Computed values

With HSE06@PBE, we obtain for orthorhombic ordered Ge$_{0.5}$Si$_{0.5}$O$_{2}$ (Cmmm) a calculated band gap E$_{g}$ of 4.6 eV. With PBE0@PBE, we obtain for a two-dimensional (2D) nanosheet of CPH$_{6}$F a calculated band gap E$_{g}$ of 6.5 eV. With rVV10, we obtain for orthorhombic PbSe (Cmcm) a calculated band gap E$_{g}$ of 0.7 eV. When PbSe (cubic, Fm-3m) is measured, the band gap is 0.27 eV (300 K). Calculations on cinnabar-type HgSe (+4.5% biaxial strain in (10$\bar{1}$0), no Poisson relaxation) with HSE06@PBE yield a calculated band gap E$_{g}$ of 1.4 eV. Experimentally, unstrained HgSe (F-43m) has a band gap of 0.0 eV (zero-gap material).